Within HSE06 hybrid DFT, F on O's site next to Ga on Zr's site in monoclinic ZrO2 (P21/c) (charge +1, spin 1/2, on the O site with 3 Zr at a mean 2.09 Å, about C1 symmetry, nucleus: Zr with 7 O at 2.04 to 2.33 Å, 2.33 Å from the atom with the most spin) (remark: a lower, rearranged state exists; the isotropic part is numerically unsure by about 3 MHz; the isotropic part lacks core polarization) is found to have a ⁹¹Zr Fermi contact term A_iso of 7.30 MHz.
The W-Si pair (W_Hf–Si_Hf) in HfZrO4 (Pc) (polar orthorhombic phase, Hf and Zr in alternate (001) planes, charge +1, spin 1/2, about C1 symmetry, nucleus: Zr with 7 O at 2.05 to 2.26 Å, 3.38 Å from the atom with the most spin) was studied in HSE06 hybrid DFT (remark: hardly checked against measurements for such a metal; the isotropic part is numerically unsure by about 3 MHz; the isotropic part lacks core polarization), where its ⁹¹Zr Fermi contact term A_iso equals -19.2 MHz.